{"formula": "bare monoclinic HfO2(-111)", "case": "band of the antisymmetric Hf-O stretch of O bonded to three Hf and Mo (mixed with the Hf-F stretch of F bonded to Hf and Mo; one mode per cell) at the reacting site after the step MoF6 → MoF5* + F*, 1.3 nm² cell", "xc": "DFT (PBEsol)", "remark": "not checked against measurements; other bonds also changed, which the equation doesn't show; the product may have lower forms; less sure, as it couples to atoms that were held; rough, from few k-points", "IR intensity per cell summed over both in-plane directions [km/mol]": 160}
{"formula": "(101) surface of α-cristobalite SiO2 with 4.9 Q³ silanols/nm²", "case": "band of the bend of OH bonded to Si (mixed with the Si-O stretch of OH bonded to Si; motion of the slab's own bonds; the lower in wavenumber of 2 such; one mode per cell) at the reacting site before the step O-SiMe3* + BCl3 → O-BCl2* + SiMe3Cl (earlier: SiMe3(NMe2) binds at O-H and loses NMe2 as HNMe2), cell area 1.6 nm²", "xc": "DFT (PBEsol)", "remark": "not checked against measurements; rough, from few k-points", "IR intensity per cell summed over both in-plane directions [km/mol]": 170}
{"formula": "amorphous InGaZnO4 with 6.9 OH per nm²", "case": "band of the Ga-O stretch of O bonded to Ga and Si (mixed with the symmetric Si-O stretch of O bonded to Ga and Si; the lower in wavenumber of 2 such; one mode per cell) at the reacting site after the step O-H* + O-SiMe2(NMe2)* → (O)2SiMe2* + HNMe2 (earlier: SiMe2(NMe2)2 binds at O-H and loses NMe2 as HNMe2), 1.2 nm² cell", "xc": "r²SCAN+rVV10", "remark": "not checked against measurements; one small patch, and a learned potential made the glass; the product may have lower forms", "IR intensity per cell with the field normal to the surface [km/mol]": 20}
{"formula": "(2×2)-O/Ir(111), 0.25 ML in fcc hollow sites", "case": "band of the symmetric C-H stretch of CH2 bonded to C and Ir (one mode per cell) at the reacting site after the step Ru(EtCp)2 → C14H17Ru* + H* (Ru(EtCp)2 dissociates at a C-H bond of an ethyl's CH3), cell area 1.0 nm²", "xc": "DFT (PBEsol)", "remark": "not checked against measurements; the product may have lower forms", "IR intensity per cell with the field normal to the surface [km/mol]": 0.5}
{"formula": "otherwise H-covered Si(110)", "case": "band of the symmetric C-H stretch of CH3 bonded to Si (one mode per cell) at the reacting site after the step SiH3CH3(g) → SiH2CH3* + H* (at two bonded surface atoms (bare Ge and bare Ge)), 1.3 nm² cell", "xc": "rev-vdW-DF2", "remark": "not checked against measurements; the product may have lower forms", "IR intensity per cell with the field normal to the surface [km/mol]": 1.7}
{"formula": "NH2/NH-terminated β-Si3N4(0001) (6.0 NH2 nm⁻², 6.0 NH nm⁻²)", "case": "band of the antisymmetric C-H stretch of CH2 bonded to C and N (mixed with the C-H stretch of CH3 bonded to N; 2 modes per cell) at the reacting site after the step N-Hf(NH2)(NEtMe)2* + NH3 → N-Hf(NH2)2(NEtMe)* + HNEtMe (earlier: Hf(NEtMe)4 binds at N-H and loses NEtMe as HNEtMe, then NH3 replaces the grafted group's NEtMe with NH2, releasing HNEtMe), cell area 1.5 nm²", "xc": "rev-vdW-DF2", "remark": "not checked against measurements; the product may have lower forms", "IR intensity per cell with the field normal to the surface [km/mol]": 66}
{"formula": "hydroxylated α-Al2O3(0001) (15.3 bridging OH/nm²)", "case": "band of the rock of CH3 bonded to Si (the 2nd highest in wavenumber of 3 such; 2 modes per cell) at the reacting site before the step O-SiMe3* + TiCl4 → O-TiCl3* + SiMe3Cl (earlier: SiMe3(NMe2) binds at O-H and loses NMe2 as HNMe2), cell area 1.4 nm²", "xc": "r²SCAN+rVV10", "remark": "not checked against measurements", "IR intensity per cell with the field normal to the surface [km/mol]": 3.2}
{"formula": "GaN(10-10) surface with each top-layer Ga capped by one NH2 and each top-layer N by one H", "case": "band of the Ga-N stretch of NH2 bonded to Ga (4 modes per cell) at the reacting site before the step N-H* + HfCl4 → N-HfCl3* + HCl, cell area 1.0 nm²", "xc": "rev-vdW-DF2", "remark": "not checked against measurements", "IR intensity per cell with the field normal to the surface [km/mol]": 58}
{"formula": "uncovered (0001) face of ruthenium", "case": "band of the antisymmetric deformation of CH3 bonded to Al (2 modes per cell) at the reacting site after the step AlMe3 → AlMe2* + Me*, cell area 1.0 nm²", "xc": "r²SCAN+rVV10", "remark": "not checked against measurements; the product may have lower forms", "IR intensity per cell with the field normal to the surface [km/mol]": 0.2}